## TaNbP2 (Imm2), -2% biaxial strain in the (001) plane
DFT (PBE) results
lattice constant a: 3.265 Å
lattice constant b: 3.280 Å
lattice constant c: 11.66 Å
density: 8.929 g/cm³
mean distance to the nearest neighbour: 2.516 Å
shortest distance from Ta to its first shell of neighbours: 2.518 Å

## In (Pm-3m)
DFT (PBE) results
lattice constant a: 3.098 Å

## monoclinic Ag2GaAlO4 (No. 12), at 10 GPa
DFT (PBEsol) results
lattice constant a: 11.57 Å
lattice constant b: 2.846 Å
lattice constant c: 4.976 Å
density: 7.638 g/cm³
mean distance to the nearest neighbour: 2.037 Å
shortest distance from O to its first shell of neighbours: 1.900 Å

## orthorhombic PbTa2O6 (No. 62), -0.8% uniaxial strain along [001]
DFT (PBEsol) results
lattice constant a: 11.12 Å
lattice constant b: 7.657 Å
lattice constant c: 5.620 Å
density: 9.236 g/cm³
mean distance to the nearest neighbour: 2.010 Å
shortest distance from Pb to its first shell of neighbours: 2.532 Å

## orthorhombic Ti3CoPd2Ge3 (No. 38)
DFT (PBE) results
lattice constant a: 3.735 Å
lattice constant b: 11.46 Å
lattice constant c: 6.381 Å
density: 7.704 g/cm³
mean distance to the nearest neighbour: 2.494 Å
shortest distance from Ti to its first shell of neighbours: 2.645 Å

## tetragonal Cu2InGaS4 (No. 82), -0.5% biaxial strain in the (001) plane
DFT (PBE) results
lattice constant a: 5.444 Å
lattice constant c: 11.02 Å
density: 4.473 g/cm³
mean distance to the nearest neighbour: 2.342 Å
shortest distance from Cu to its first shell of neighbours: 2.315 Å
longest distance from Cu to its first shell of neighbours: 2.330 Å

## orthorhombic NbMoGe2Si2 (No. 22), -2.25% uniaxial strain along [100]
r2SCAN meta-GGA results
lattice constant a: 4.679 Å
lattice constant b: 8.695 Å
lattice constant c: 8.707 Å
density: 7.318 g/cm³
mean distance to the nearest neighbour: 2.553 Å
shortest distance from Si to its first shell of neighbours: 2.527 Å

## monoclinic CrFeCl4 (No. 8), +2.4% biaxial strain in the (001) plane
rev-vdW-DF2 results
lattice constant a: 6.447 Å
lattice constant b: 3.541 Å
lattice constant c: 11.40 Å
density: 3.190 g/cm³
mean distance to the nearest neighbour: 2.434 Å
shortest distance from Fe to its first shell of neighbours: 2.470 Å